DFT results

According to DFT (LDA), the (100) Mo4W2TaTi2 surface (C2/m) (12.7 Å film) has a density of states within about 0.2 eV of the Fermi level of 0.898 states/eV per atom.
At the DFT-r2SCAN level, the (0001) Cu3Ni2Pt surface (R-3m) (6.3 Å film) shows a density of states within about 0.2 eV of the Fermi level of 0.573 states/eV per atom and a largest spin moment on one atom of 0.859 μB.
According to DFT (LDA), the (010) NiHfGe surface (Pnma) (7.7 Å film) has a density of states within about 0.2 eV of the Fermi level of 0.846 states/eV per atom.
At the DFT-HSE06 level, the (11-20) Cu2AgRu surface (P3m1) (4.0 Å film) shows a density of states within about 0.2 eV of the Fermi level of 0.264 states/eV per atom, a spin polarisation near the Fermi level of -8.28 % and a largest spin moment on one atom of 1.499 μB.
At the mBEEF level, ZrCaP (P4/nmm) shows a density of states within about 0.2 eV of the Fermi level of 0.242 states/eV per atom.
According to SOGGA, the (11-20) surface of Ag6InAl (R-3) (11.5 Å film) has a density of states within about 0.2 eV of the Fermi level of 0.276 states/eV per atom.
According to DFT-HSE06, the (010) V3C surface (Pnma) (9.8 Å film) has a density of states within about 0.2 eV of the Fermi level of 0.470 states/eV per atom.
According to DFT-r2SCAN, the (100) surface of EuC2 (europium dicarbide) (I4/mmm) (3.8 Å film) has a density of states within about 0.2 eV of the Fermi level of 2.705 states/eV per atom, a spin polarisation near the Fermi level of 99.92 % and a largest spin moment on one atom of 6.758 μB.
According to optB88-vdW, the (110) AgAuSb surface (F-43m) (13.6 Å film) has a density of states within about 0.2 eV of the Fermi level of 0.396 states/eV per atom.
According to DFT-r2SCAN, the (11-20) ZnRu4Ti3 surface (R-3m) (8.6 Å film) has a density of states within about 0.2 eV of the Fermi level of 0.693 states/eV per atom.
At the DFT-r2SCAN level, a film with its surfaces parallel to the (110) planes of Pt2Nb (about 10 Å thick, with Hf for the outermost Nb) shows a density of states within about 0.2 eV of the Fermi level of 0.483 states/eV per atom.
At the DFT-r2SCAN level, the (11-20) Mo4W3Ta2 surface (P-3m1) (6.7 Å film) shows a density of states within about 0.2 eV of the Fermi level of 0.882 states/eV per atom.
According to HISS, the (100) surface of Ba2Mg6In (C2/m) (21.2 Å film) (remark: doubtful) has a density of states within about 0.2 eV of the Fermi level of 0.485 states/eV per atom.
At the DFT-r2SCAN level, PdCo4 (P-3m1) shows a density of states within about 0.2 eV of the Fermi level of 0.594 states/eV per atom, a spin polarisation near the Fermi level of -56.30 %, a shear modulus (Hill average) of 83.04 GPa, a Young's modulus (Hill average) of 220.1 GPa, an elastic constant C11 of 355.1 GPa and an elastic constant C12 of 170.6 GPa.
At the HISS level, a film with its surfaces parallel to the (001) planes of La5Mg6Sr (about 8 Å thick ({110} on the underlying cubic axes), with Lu for the outermost La) (remark: doubtful) shows a density of states within about 0.2 eV of the Fermi level of 0.715 states/eV per atom.
According to DFT-PBEsol, the (100) NiCo2W surface (I4/mmm) (5.4 Å film) has a density of states within about 0.2 eV of the Fermi level of 1.633 states/eV per atom.
According to DFT-r2SCAN, the (110) CoFeMnV surface (F-43m) (8.0 Å film) (remark: doubtful) has a density of states within about 0.2 eV of the Fermi level of 0.564 states/eV per atom, a spin polarisation near the Fermi level of -5.88 % and a largest spin moment on one atom of 3.621 μB.
According to rev-vdW-DF2, ThCr2Si2-type Ru2BaAs2 has a density of states within about 0.2 eV of the Fermi level of 0.385 states/eV per atom.
According to DFT-r2SCAN, the (001) CoRuSi2 surface (P21) (9.2 Å film) has a density of states within about 0.2 eV of the Fermi level of 0.396 states/eV per atom, a spin polarisation near the Fermi level of 9.06 % and a largest spin moment on one atom of 0.611 μB.
At the r²SCAN+rVV10 level, the (001) InBa4O surface (I41/a) (18.0 Å film) shows a density of states within about 0.2 eV of the Fermi level of 1.001 states/eV per atom.
At the WC level, Ag5HfMg4 (P4/mmm) shows a density of states within about 0.2 eV of the Fermi level of 0.459 states/eV per atom.
According to DFT-r2SCAN, WB2 (tungsten diboride) (R-3m) has a density of states within about 0.2 eV of the Fermi level of 0.287 states/eV per atom.
According to GAM, Ta2S3 (P21/m) has a density of states within about 0.2 eV of the Fermi level of 0.475 states/eV per atom.
At the BEEF-vdW level, FeV2 (P-3m1) shows a density of states within about 0.2 eV of the Fermi level of 0.601 states/eV per atom.
According to HSEsol, the (110) Pd2ZrMg surface (P4/mmm) (4.5 Å film) has a density of states within about 0.2 eV of the Fermi level of 0.422 states/eV per atom.
According to DFT-PBEsol, a film with its surfaces parallel to the (110) planes of IrMoTaTi (about 9 Å thick, with Rh for the outermost Ir) has a density of states within about 0.2 eV of the Fermi level of 0.684 states/eV per atom.
According to DFT-PBEsol, the (101) Cu7Ag3 surface (P4/mmm) (8.4 Å film) has a density of states within about 0.2 eV of the Fermi level of 0.328 states/eV per atom.
At the DFT-PBEsol level, the (100) In2Ag2Au3 surface (C2/m) (11.8 Å film) shows a density of states within about 0.2 eV of the Fermi level of 0.280 states/eV per atom.
According to DFT-HSE06, the (100) ScGeO surface (P4/nmm) (5.5 Å film) (remark: doubtful) has a density of states within about 0.2 eV of the Fermi level of 0.166 states/eV per atom.
According to DFT-HSE06, a (10-11) film of Sr4In2Ga (about 14 Å thick (on the ordered crystal's own axes), with La for the outermost Sr) has a density of states within about 0.2 eV of the Fermi level of 0.688 states/eV per atom.
According to DFT-HSE06, the (001) AlNi2P surface (P21/c) (7.8 Å film) has a density of states within about 0.2 eV of the Fermi level of 0.420 states/eV per atom.
According to DFT-r2SCAN, the (100) AlNiCo2 surface (I-4m2) (3.6 Å film) has a density of states within about 0.2 eV of the Fermi level of 0.739 states/eV per atom, a spin polarisation near the Fermi level of -33.42 % and a largest spin moment on one atom of 1.884 μB.